Calculations on Se2S (space group P21) (-3.6% biaxial strain in the (001) plane) with rev-vdW-DF2 (remark: doubtful: it relaxed to a cell whose proportions differ from the given one's by over 8%) yield an electron effective mass m* of 0.31 m0.
Calculations on Ga4AlNAs4 (space group R3m) with WC yield a density of states within about 0.2 eV of the Fermi energy of 0.040 states/eV per atom.